First-principles data

fragmentation of an isolated Zr(OH)3 molecule into Zr(OH)2⁻ and OH upon electron attachment | CCSD(T)//ωB97X-D3(BJ) (remark: not checked against measurements) | 0 K thermochemical threshold energy: 5.06 eV
Ag2AlLi (Fm-3m, No. 225) | RPBE (remark: not checked against measurements) | ballistic-limit conductance per cross-sectional area, current crossing the (001) plane: 0.829 ×10¹⁵ S/m² | ballistic-limit conductance per cross-sectional area, current crossing the (110) plane: 0.810 ×10¹⁵ S/m² | ballistic-limit conductance per cross-sectional area, current crossing the (111) plane: 0.836 ×10¹⁵ S/m² | mean ballistic G/A, averaged over all planes: 0.824 ×10¹⁵ S/m²
free-standing 1T-HfS2 monolayer with Nb at the Hf site | HSE (remark: such sites, shapes and spins missed their lab check) | total magnetic moment (spin only) in charge state -1: 2 μ_B | shortest Nb–S interatomic distance at charge -1: 2.55 Å | Bader charge on Nb (q = -1): 1.74 e | total magnetic moment (spin only) in charge state -2: 3 μ_B | shortest Nb–S interatomic distance at charge -2: 2.58 Å | Bader charge on Nb (q = -2): 1.57 e
non-crystalline In-Ga oxide of metal composition In:Ga = 3:1, O atom (bonded to 2 In and 2 Ga; 3.31 Å from the defect) at interstitial H (charge -1; as H on metal; nearest metals In at 1.8 Å, In at 2.0 Å, Ga at 3.3 Å, Ga at 3.4 Å and Ga at 3.5 Å) | HSE06 on r2SCAN geometries (remark: such values missed their lab check; a learned potential made the glass; usually not the lowest form at this charge; includes a lasting rearrangement of the glass) | ¹⁷O C_Q: 3.53 MHz
free-standing slab model of the (110) surface of polar orthorhombic Pmn2_1 HfO2 containing 2 cation layers, Miller indices referred to a 3.4 × 5.1 × 3.8 Å cell, clean surface | r2SCAN on r2SCAN+rVV10 geometries (remark: not checked against measurements) | surface formation energy (mean of both faces): 1.39 J/m² | total energy relative to the bulk m-phase (P21/c): 1133.4 meV per cation | parent bulk phase energy with the monoclinic (P21/c) bulk set to zero: 125.0 meV per cation | magnitude of the vacuum-level offset between the two faces: 0.00 eV
GaN, H–Ge complex (H_i–Ge_Ga), net spin moment: 1 μB for charge +1, 0 μB for charge 0, metastable defect configuration for charge +1 | HSE06 + one-dimensional multiphonon theory (remark: one charge is never the lowest (negative U); the pair isn't bound at some charges; such values missed their lab check badly, and real capture can be far faster) | direct MPE electron capture cross section at 300 K (initial charge +1): 3.2e-14 cm² | direct MPE electron capture cross section at 150 K (initial charge +1): 3.2e-14 cm² | direct MPE electron capture cross section at 450 K (initial charge +1): 3.8e-14 cm² | direct multiphonon rate coefficient for electron capture at T = 300 K into the defect with initial charge q = +1: 8.4e-07 cm³/s | apparent activation energy for thermally activated electron capture, from σn(T) near 300 K, capture at charge +1: 0.01 eV | hole-capture cross section of the 0 charge state at 300 K, direct multiphonon process: 6.1e-17 cm²
zincblende Al0.75Sc0.25N with 2.08% B cation substitution, no applied stress, one SQS realization with cell contents Al35Sc12BN48 | GGA-PBEsol (remark: the same calculation in HSE06 missed its lab check) | calculated band-gap energy (counting any defect levels): 2.68 eV
cyclo[CH2CH2CH2CH2CH2CH2CH2CH]* + * → cyclo[CH2CH2CH2CH2CH2CH2CHCH]* + H* over Rh(211) | r2SCAN+rVV10//rev-vdW-DF2 (remark: the same calculation in rev-vdW-DF2 missed its lab check; the slab's lower magnetic state isn't used; the top lies below the separated reactants or products) | activation energy (Ea) relative to the adsorbed reactant state: -0.01 eV
amorphous indium gallium zinc oxide with an atomic ratio of In:Ga:Zn = 1:3:2, O atom (bonded to 2 Ga and 1 Zn; 3.63 Å from the defect) at an O vacancy holding two H (charge +2; as one H on metal and a hydroxyl; the missing O was bonded to 2 In and 1 Ga; nearest metals Ga at 1.9 Å, In at 2.1 Å, In at 2.2 Å, Ga at 3.2 Å and Ga at 3.2 Å) | LAK on r2SCAN geometries (remark: such values missed their lab check; a learned potential made the glass) | ¹⁷O C_Q: 3.92 MHz
monoclinic (P21/c) Hf0.5Zr0.5O2 with Cd on 6.25% of the cation sites and compensating vacancies on 3.12% of the O sites, stress-free, one quasi-random Hf15Zr15Cd2O62 cell | HSE (remark: not checked against measurements) | mean high-frequency relative permittivity: 4.32
one Pd atom on a perfect, vacancy-free 1T-SnS2 ML sheet (freestanding) | RPBE on r2SCAN+rVV10 geometries (remark: not checked against measurements) | permeation barrier across the sheet, referenced to the landing site: 2.02 eV
gaseous Zr(NH2)3(NMe2) | PBE0-D3(BJ) | shortest Zr-N bond in the coordination sphere of the central atom: 2.029 Å | upper end of the range of central Zr to ligand N distances: 2.056 Å | intrinsic atomic orbital partial charge on the central zirconium: 1.47 e | QTAIM charge on the central Zr: 2.46 e
amorphous indium gallium zinc oxide with an atomic ratio of In:Ga:Zn = 4:2:3, O atom (bonded to 3 In and 1 Ga; 2.92 Å from the defect) at interstitial H (charge -1; as H on metal; nearest metals In at 1.9 Å, In at 1.9 Å, Ga at 2.8 Å, Ga at 2.9 Å and In at 3.2 Å) | HSE06 on r2SCAN geometries (remark: such values missed their lab check; a learned potential made the glass; usually not the lowest form at this charge; the sign means little, as η is near 1) | ¹⁷O C_Q: -1.14 MHz
polar orthorhombic (Pca21) Hf0.5Zr0.5O2 with La on 12.5% of the cation sites and Nb on 12.5% of the cation sites, stress-free, one quasi-random Hf12Zr12La4Nb4O64 cell, uniform polarization reversal with the polar and spacer layers swapping roles | HSE06 on r2SCAN+rVV10 geometries | calculated band-gap energy (at the transition state): 4.68 eV
gas-phase reaction WCl6 → WCl5 + Cl | r2SCAN+rVV10//PBE0-D3(BJ) (remark: spin-orbit coupling is treated only roughly) | ΔHr(T = 298 K): 241.5 kJ/mol
Ru(CH3NC(CH3)NCH2) fragment adsorbed on the (10-11) surface of ruthenium | rev-vdW-DF2 | net Bader charge of the adsorbate: -0.38 e | ΔΦ_ads at an area of 0.93 nm² per adsorbate: -1.53 eV | maximum harmonic vibrational wavenumber of the adsorbate: 3047 1/cm